crystal; case; method; remark; reaction energy (from the separated reactants to the adsorbed products) [eV]
clean Ru(0001) surface; "reaction HfCp(NMe2)3 → Hf(C5H5)(NMe2)2* + NMe2* (HfCp(NMe2)3 = (cyclopentadienyl)tris(dimethylamido)hafnium) at a full inhibitor layer of CF3COOH (bound by CF3COOH → C2O2F3* + ½ H2; 6.3 per nm²), less one molecule per cell,, 1.57 nm² cell"; r2SCAN+rVV10; "not checked against measurements; the inhibitors move aside, over an unknown barrier"; 0.71
bare Mo(110); "reaction Mo(cht)(CO)3 → Mo(cht)(CO)2* + CO* (Mo(cht)(CO)3 = tricarbonyl(cycloheptatriene)molybdenum) at a full inhibitor layer of acetylacetone (enol) (bound by Hacac → C5H7O2* + ½ H2; 3.3 per nm²), less one molecule per cell,, 1.54 nm² cell"; rev-vdW-DF2//r2SCAN+rVV10; "not checked against measurements; a spectator ligand has slipped on or left its metal"; -0.74